Simulation summary

## HfAg3 (space group #129)
LAK results
calculated Eg: 0.00 eV

## Hf3TiSe8 (space group #166), keeping the Hf3TiS8 lattice
r2SCAN+D3(BJ) results
elastic stiffness coefficient c33: 103.2 GPa
elastic stiffness coefficient c44: 12.03 GPa
Poisson's ratio νH in the Hill approximation: 0.321

## Mg2Fe3In (space group #166)
DFT-LDA results
min. optical phonon freq. at Γ (imag. as negative): 102.0 cm^-1

## CuNbS3 (space group #148)
DFT (PBEsol) results
calculated minimum direct band gap: 0.441 eV